| compound | space group | theory | remark | result |
|---|---|---|---|---|
| LiTaSe₃ | R3c, No. 161 | r2SCAN meta-GGA | doubtful | isotropically averaged refractive index n(λ → ∞) 3.766 |
| ordered CaS₀.₂Se₀.₈ | Immm, No. 71 | DFT (PBEsol) | - | isotropically averaged refractive index n(λ → ∞) 2.392 |
| PbCaF4 | P4/mmm | DFT (PBEsol) | - | isotropically averaged refractive index n(λ → ∞) 1.701; signed birefringence (n_ε − n_ω) -0.017 |
| SrSn₂TeS₂ | C2, No. 5 | r2SCAN meta-GGA | doubtful | isotropically averaged refractive index n(λ → ∞) 4.198 |
| KLuO2 | P63/mmc | DFT (PBEsol) | - | isotropically averaged refractive index n(λ → ∞) 1.936; signed birefringence (n_ε − n_ω) -0.158 |
| Zn2GaAl3O8 | R-3m | DFT (PBEsol) | - | isotropically averaged refractive index n(λ → ∞) 1.915; signed birefringence (n_ε − n_ω) 0.030 |
| MgCdZn2Te4 | P-42m | r2SCAN meta-GGA | doubtful: two programs disagree under PBEsol | isotropically averaged refractive index n(λ → ∞) 2.635 |
| K₆S₂Se | I4/mmm, No. 139 | DFT (PBEsol) | - | isotropically averaged refractive index n(λ → ∞) 1.798; signed birefringence (n_ε − n_ω) 0.000 |